Simulation summary

r²SCAN gives cubic VFeSb a formation energy of -0.12 eV per atom.
MACE-MPA-0 (machine-learned potential) gives Cu$_{4}$WO$_{4}$ (copper tungsten oxide) (I4/mmm, no. 139) a volume of 11.1 Å³ per atom.
vdW-DF predicts that TiIr$_{3}$O$_{8}$ (titanium iridium oxide) (C2/m, no. 12) (under 10 GPa) has a density of states within about 0.4 eV of the Fermi level of 0.423 states/eV per atom.
GGA-PBE gives MgBe$_{2}$As$_{2}$ (magnesium beryllium arsenide) (P-3m1, no. 164) a theoretical band gap of 0.36 eV.